r²SCAN predicts that La₂Ir₂Si (space group #15) has an electrons per atom (filled shells, La 5d) of 2.2, a band centre from the Fermi level (filled shells, La 5d) of -2.76 eV, an electrons per atom (filled shells, La 4f) of 0.2, a band centre from the Fermi level (filled shells, La 4f) of -2.16 eV, an electrons per atom (filled shells, Ir 5d) of 8.0 and a band centre from the Fermi level (filled shells, Ir 5d) of -2.88 eV.
r²SCAN predicts that Ce₂AmO₆ (space group #164) has an electrons per atom (filled shells, Ce 5d) of 1.3, a band centre from the Fermi level (filled shells, Ce 5d) of -3.81 eV, an electrons per atom (filled shells, Ce 4f) of 0.9, a band centre from the Fermi level (filled shells, Ce 4f) of -2.26 eV, an electrons per atom (filled shells, Am 6d) of 1.2 and a band centre from the Fermi level (filled shells, Am 6d) of -3.98 eV.